1. YTaPb (P4/nmm): PET-MAD-S 1.6 (machine-learned potential) E_form -0.25 eV/atom
2. CsAuHgO2 (Cmme, #67): DFT (PBEsol) electron effective mass m* 1.35 mₑ
3. Ag4Cl2IBr (C2): r²SCAN0 calculated band gap 3.49 eV
4. TiNb6Ga (Amm2, #38): hybrid DFT (HSE06) N(E) within ~0.2 eV of E_F 0.808 states/eV per atom